Computed values

formula	space group	system	functional	remark	result
Cs3AsTe3	R3m	-	r2SCAN+rVV10	-	E_form -0.91 eV per atom
La2Co2O5	Pnma	temperature: 300	r2SCAN+U	without scattering by spins	lattice thermal conductivity along the most conductive direction at 300 K (BTE, r2SCAN+U) 2.41 W m-1 K-1; average κL at 300 K without isotope scattering (r2SCAN+U, phonon BTE) 2.11 W m-1 K-1; a-axis lattice thermal conductivity κ_lat at 300 K (r2SCAN+U, phonon BTE) 2.10 W m-1 K-1; r2SCAN+U phonon thermal conductivity in the b direction at 300 K from the Boltzmann transport equation 1.81 W m-1 K-1; κph ∥ c (300 K, BTE, r2SCAN with Hubbard U) 2.41 W m-1 K-1